initially bare Al(110), then modified (added O: 13.3 per nm²), recoil ejection of O from the surface, kick along the outward normal to the O atom, which has 2 O-Al bonds to the surface and is outermost, 0.90 nm² cell at 0 K by PBEsol on r2SCAN geometries (remark: the same calculation in r2SCAN missed its lab check on differences between elements' cohesive energies) → unrelaxed removal energy of neutral O (all atoms fixed) 9.17 eV
reaction MoCp2* + H* → Mo(Cp)* + CpH* on Si-terminated hexagonal MoSi2(10-11) by RPBE//rev-vdW-DF2 (remark: this method puts whole depositions too far uphill; the surface itself rearranges) → surface reaction energy ΔE, each adsorbate in its own cell -0.94 eV